Calculated properties

r²SCAN run on Sr2ZrReO6 (C2/m) finished: calculated smallest direct band-gap energy E_g,dir = 1.12 eV
HSE run on LiLuTe2 (R-3m) finished: calculated smallest direct band-gap energy E_g,dir = 3.16 eV
HSE run on arsenopyrite-type RuSbTe finished: calculated smallest direct band-gap energy E_g,dir = 1.57 eV [experiment: band gap = 0.5 eV]
r²SCAN+U run on layered perovskite potassium tetrafluoromanganate(II) finished: calculated smallest direct band-gap energy E_g,dir = 3.92 eV
PBE0 run on SrCaHf2O6 (Imm2) finished: calculated smallest direct band-gap energy E_g,dir = 6.51 eV, crystal density = 7.26 g cm⁻³, energy relative to competing phases = 20 meV atom⁻¹
HSE run on sodium perrhenate (P3_121) finished: calculated smallest direct band-gap energy E_g,dir = 6.16 eV
r²SCAN+rVV10 run on KTaS5 (P2_1) finished: calculated smallest direct band-gap energy E_g,dir = 0.55 eV
r²SCANh run on RaBiO2I (Cmcm) finished: calculated smallest direct band-gap energy E_g,dir = 4.02 eV, crystal density = 7.34 g cm⁻³, energy relative to competing phases = -94 meV atom⁻¹